formula	space group	system	theory	remark	result	experimental value
CsKO	C2/m, #12	-	DFT (PBEsol)	-	formation energy -1.04 eV/atom	-
Hf$_{2}$TiN$_{2}$	C2/m, #12	-	r2SCAN+D3(BJ)-ATM	-	density of states within about 0.4 eV of the Fermi level 0.402 states/eV per atom	-
La$_{2}$ScAg	P4mm, #99	(110)-oriented surface, film 5.0 angstroms in thickness	DFT (PBEsol)	-	density of states within about 0.2 eV of the Fermi level 1.540 states/eV per atom	-
bismuth indate	R3c, #161	(11$\bar{2}$0)-oriented surface, film 8.8 angstroms in thickness	HISS+SOC	-	theoretical smallest direct gap 4.019 eV	-
Y3ZnAl2	P-3m1	-	DFT (PBEsol)	-	elastic constant C33 160.1 GPa; elastic constant C44 36.45 GPa; Poisson's ratio (Hill average) 0.253; longitudinal speed of sound in a polycrystal 5.099 km/s; transverse speed of sound in a polycrystal 2.933 km/s; elastic Debye temperature 344.1 K	-
yttrium orthovanadate	I4$_{1}$/amd, #141	oxygen-site hydrogen (H$_{\mathrm{O}}$), sublattice concentration 1/24	HSE06 hybrid DFT	-	theoretical widest gap near the Fermi level 2.378 eV; theoretical gap between filled and empty levels 1.906 eV; net spin moment of the cell 1 μB; largest spin moment on one atom 0.898 μB	undoped YVO4 (I41/amd): band gap 3.7 eV (host lattice of activated phosphor)
Ni$_{3}$Cu$_{4}$	R3m, #160	-	TM	-	density of states within about 0.4 eV of the Fermi level 0.840 states/eV per atom; spin polarisation near the Fermi level -38.81 %; largest spin moment on one atom 0.524 μB	-
Ti$_{2}$ZnAl	P4/mmm, #123	neutral carbon interstitial (C$_{\mathrm{i}}$), 32-atom supercell, elemental reference states	OFR2	doubtful: it includes the strain energy of another functional's geometry	formation energy -0.83 eV	-
BaPt3Cu2	P6/mmm	Rb substituting for Ba, 1 in 6	r2SCAN meta-GGA	-	lattice constant a 5.519 Å; lattice constant c 4.091 Å; mean distance from the doped site to its 18 nearest neighbours 3.351 Å; change in volume per atom -0.242 %	-
RuIrCuAl	P4mm, #99	(110)-oriented surface, film 8.1 angstroms in thickness	DFT-LDA	doubtful: it includes the strain energy of another functional's geometry	surface energy 2.64 J/m2	-
MgTa$_{2}$N$_{4}$	Cmcm, #63	-	r2SCAN meta-GGA	-	lattice constant a 3.017 Å; lattice constant b 9.893 Å; lattice constant c 10.42 Å	-
Lu$_{3}$ScO$_{6}$	R$\bar{3}$, #148	scandium-site lanthanum (LaSc) (site 1 of 2), sublattice concentration 1/4	DD-r2SCANH	-	theoretical widest gap near the Fermi level 6.313 eV; theoretical gap between filled and empty levels 6.313 eV	-
Co4Ni3Cu3	P3m1	-	PET-OMat-S (machine-learned potential)	-	bulk modulus 177 GPa	-
CaAuBiSe3	P21/m	(010) surface, 8.1 Å film	HSEsol	-	theoretical smallest direct gap 1.784 eV	-
Ge$_{4}$Bi$_{3}$InTe$_{10}$	Pm, #6	neutral germanium vacancy (VGe) (site 3 of 4), 36-atom supercell, elemental reference states	r2SCAN+rVV10	-	formation energy 0.89 eV	-
Zr$_{2}$Al$_{3}$	P4/m, #83	(110)-oriented surface, film 18.7 angstroms in thickness	HSE06 hybrid DFT	doubtful: it includes the strain energy of another functional's geometry	surface energy 2.26 J/m2	-